First-principles data

Within rev-vdW-DF2, SiH3CH3(ads) → SiH2CH3(ads) + H(ads) on Mo3Si(110) (Si termination, F precoverage 17.7 nm⁻²) (lateral cell area: 1.35 nm²) (remark: this method missed its lab check on clean surfaces' barriers; the surface itself rearranges; the layer rearranges into a higher form than its reference, and a lower one may exist; it binds differently on the clean surface) is found to have an E_TS(covered) − E_TS(clean), both relative to the gas phase of 3.61 eV. Within B3LYP-D4/C-PCM, the aqueous cleavage of the Ge-Ge bond of GeH-Ge at a corner of a ten-atom cage cut from germanium and capped with H, as on a (111) face (a cluster model of germanium) by water (3 additional explicit water molecules, pure water, direct pathway without an adduct) (remark: this method missed its lab check; rough, as its top isn't a saddle; ωB97M-V's barriers for Ge and SiGe are far above those from measured etch rates) is found to have a ΔG at 25 °C from the lower to the upper of the two points defining the ωB97M-V barrier of 170.4 kJ mol⁻¹. Within hybrid DFT (HSE06), substitutional Au complexed with Mn at an interstitial site in diamond cubic Si (Fd-3m) (charge -1, spin 5/2, about C3v symmetry, nucleus: Si with 3 Si at 2.33 to 2.39 Å, 1 Au at 2.43 Å and 1 Mn at 2.76 Å, 2.76 Å from the atom with the most spin, mean of 3 alike) (remark: sensitive to the k-mesh) is found to have an integrated spin magnetization in the atom's Voronoi volume of 0.049 electrons, a l = 0 projected spin population in the atom's PAW sphere of 0.003 electrons, an atomic p spin population ρ_p (PAW sphere) of 0.014 electrons and a d-projected spin magnetization within the atom's PAW sphere of 0.003 electrons. Within r2SCAN+rVV10, an isolated W adatom on Cu(111) covered with 0.25 ML of N (remark: not checked against measurements; a lower route may have been missed; the adatom is metastable, as it's lower once it enters or rearranges the surface; it may sink or react before it hops; the added element's arrangement is assumed) is found to have a lowest hopping diffusion barrier of 4.299 eV. Within HSE06 on r2SCAN geometries, a Ga atom (bonded to 5 O; 3.73 Å from the defect) at interstitial H (charge +1; as a hydroxyl; nearest metals Zn at 2.4 Å, In at 2.5 Å, Zn at 2.7 Å, In at 2.8 Å and Ga at 2.8 Å) in a-InGaZnO (In:Ga:Zn = 3:1:2) (remark: such values missed their lab check; a learned potential made the glass) is found to have a gallium-71 quadrupolar coupling C_Q of -5.9 MHz. gaseous styrene was studied in binary-encounter-Bethe (BEB) theory on G0W0 levels//ωB97X-D3(BJ) (remark: not checked against measurements), where its 70 eV total electron ionisation (EI) cross-section equals 19.2 Å², its 100 eV total electron ionisation (EI) cross-section equals 18.6 Å², its 200 eV total electron ionisation (EI) cross-section equals 14.6 Å², its 500 eV total electron ionisation (EI) cross-section equals 8.47 Å² and its 1000 eV total electron ionisation (EI) cross-section equals 5.11 Å². Within PBEsol on HSE06 geometries, a Pt-on-Ga substitution in ZB GaAs (charge -2, spin 1/2, about Cs symmetry, nucleus: Pt with 4 As at 2.41 to 2.42 Å, part of the defect and with the most spin) (remark: transition-metal guests' couplings missed their lab check; much of the isotropic part may be the PAW potential's error; the orbital term is left out, and may be large) is found to have an A_iso(¹⁹⁵Pt) of -10.1 MHz. A C atom (bonded to 3 H and N; C-N 1.47 Å; one of 7 alike) of intact adsorbed Mo(NMe2)4 on bare Mo(110) (coverage 0.89 per nm²) was studied in RPBE ΔSCF on r2SCAN+rVV10 geometries (remark: not checked against measurements; partly dissociated, with a bond stretched by over 18%), where its core-level C 1s binding-energy shift (relative to C bonded to 3 H and N in gaseous Mo(NMe2)4, after adding the adsorbate-free surface's work function) equals -0.75 eV. An O atom (bonded to 1 In, 1 Ga and 1 Zn at 1.81 to 2.12 Å) in amorphous In-Ga-Zn oxide (In:Ga:Zn = 2:1:3) (defect-free, quenched sample 5) was studied in r2SCAN with semicore states (remark: such values missed their lab check; a learned potential made the glass), where its C_Q(¹⁷O) equals 4.26 MHz. The reaction Mg (adatom) + Ga (top layer) → Mg (top layer) + Ga (adatom) (an adatom's exchange into the top layer) on clean (110)-oriented GaP surface (lateral cell area of 1.25 nm²) was studied in RPBE//r2SCAN+rVV10 (remark: not checked against measurements), where its energy of reaction equals -0.02 eV. A Ga atom (bonded to 4 O at 1.82 to 1.90 Å) in amorphous In-Ga-Zn oxide (In:Ga:Zn = 1:3:2) (defect-free, quenched sample 8) was studied in r2SCAN with semicore states (remark: such values missed their lab check; a learned potential made the glass), where its gallium-71 quadrupolar coupling C_Q equals -19.4 MHz. Within r2SCAN on HSE06 geometries, a Sn-on-Hf substitution complexed with a W-on-Hf substitution in monoclinic HfO2 (charge -1, spin 1/2, about C1 symmetry, nucleus: O with 3 Hf at 2.09 to 2.20 Å and 1 Sn at 2.39 Å, 4.11 Å from the atom with the most spin) (remark: this charge is never the stable one; may be spin-contaminated) is found to have an oxygen-17 quadrupole coupling constant (QCC) of -1.21 MHz and an integrated spin magnetization in the atom's Voronoi volume of -0.045 electrons. Within DFT (r2SCAN), PtAl2 (Fm-3m) (C1 (fluorite) structure, pulled along [111] with a hydrostatic tensile preload held at 2 GPa, other stresses relaxed, stress and strain net of the preload) (remark: past the first instability in r2SCAN) is found to have a ΔV/V_0 at 32.5% tensile strain of 11.1 % and a ΔV/V_0 at 35% tensile strain of 12.8 %. the pre-reaction complex of the gas-phase protolysis Mo(NH2)3Cl + NH3 → Mo(NH2)4 + HCl (S = 1) was studied in ωB97X-D3(BJ), where its distance between the H and Cl atoms that become bonded in the reaction equals 3.04 Å and its hydrogen-chlorine bond order from Mayer analysis for the bond that the reaction forms equals 0.00. Y-doped, O-deficient anatase TiO2 (2 Y_Ti + 1 V_O in 24 f.u.) (lowest-energy arrangement found, σ = 0, space group Pm, anatase reference axes with a ≤ b, monodomain at 0 K, constant strain) was studied in DFT (PBEsol) (remark: the same calculation in r2SCAN+rVV10 missed its lab check; functionals disagree over twofold along one direction; the cell is polar, so this may be a frozen ferroelectric's response), where its lowest principal static dielectric constant equals 26.2, its middle eigenvalue of the static dielectric tensor equals 58.7 and its largest eigenvalue of the static dielectric tensor equals 59.7. The reaction O-SiCl3* + H2 → O-SiHCl2* + HCl (co-reactant's ligand exchange; following O-H* + SiCl4 → O-SiCl3* + HCl; the grafted Si is bonded to one O of the surface) on α-cristobalite SiO2(101) with a single-silanol surface concentration of 4.9 × 10¹⁴ cm⁻² (lateral cell size 1.63 nm²) was studied in transition-state theory on HSE06-D3(BJ)//r2SCAN+rVV10 with a CCSD(T) cluster correction (remark: r2SCAN+rVV10 missed its lab check on barriers), where its base-10 logarithm of the forward reaction rate (s⁻¹ per vacant site) for the gaseous reactant at 1 Torr and 100 °C equals -29.1, its base-10 logarithm of the forward reaction rate (s⁻¹ per vacant site) for the gaseous reactant at 1 Torr and 200 °C equals -22.0, its base-10 logarithm of the forward reaction rate (s⁻¹ per vacant site) for the gaseous reactant at 1 Torr and 300 °C equals -17.5 and its base-10 logarithm of the forward reaction rate (s⁻¹ per vacant site) for the gaseous reactant at 1 Torr and 400 °C equals -14.3.